Cu1 Te4 Y5 [No. 87] was studied in r²SCAN+rVV10, where its electrons per atom (filled shells, Y 4d) equals 2.2, its band centre from the Fermi level (filled shells, Y 4d) equals -2.56 eV, its electrons per atom (filled shells, Cu 3d) equals 9.6, its band centre from the Fermi level (filled shells, Cu 3d) equals -3.16 eV, its electrons per atom (filled shells, Te 5s) equals 1.6 and its band centre from the Fermi level (filled shells, Te 5s) equals -12.45 eV.